DFT results

At the LDA level, Cu1 O2 Sn1 (P4mm) (using the SnCdO2 cell parameters) (remark: doubtful) shows a density of states within about 0.2 eV of the Fermi level of 0.522 states/eV per atom. At the LDA level, Al1 C2 Ga1 W4 (P-6m2) (uniaxially strained by +1% along [0001], zero transverse strain) shows a density of states within about 0.2 eV of the Fermi level of 0.565 states/eV per atom. At the GGA-PBE level, Cu2 Ni1 Ru1 (Pmm2) shows a density of states within about 0.2 eV of the Fermi level of 1.096 states/eV per atom, a mean Fermi velocity of 2.264 10⁵ m/s, a Drude plasma energy (mean over directions) of 4.168 eV and a resistivity times mean free path, ρλ (mean over directions) of 9.012 10⁻¹⁶ Ω m². At the GGA-PBEsol level, Ag1 Si3 (P-6m2) (remark: doubtful) shows a density of states within about 0.2 eV of the Fermi level of 0.375 states/eV per atom and a mean Fermi velocity of 9.731 10⁵ m/s. According to GGA-PBEsol, HfWNbN3 (Imm2) (at 16 GPa) has a density of states within about 0.2 eV of the Fermi level of 0.376 states/eV per atom. According to AM05, Ni1 P1 (P63/mmc) (using the NiAs cell parameters) has a density of states within about 0.2 eV of the Fermi level of 0.642 states/eV per atom, a mean Fermi velocity of 4.612 10⁵ m/s and a largest spin moment on one atom of 0.000 μB. According to GGA-PBEsol, CuGaOSe (R3m) (at 6 GPa) has a density of states within about 0.2 eV of the Fermi level of 0.377 states/eV per atom and a mean Fermi velocity of 3.078 10⁵ m/s. According to r²SCAN, Ru1 Si2 (Fm-3m) has a density of states within about 0.2 eV of the Fermi level of 0.692 states/eV per atom and a mean Fermi velocity of 6.115 10⁵ m/s.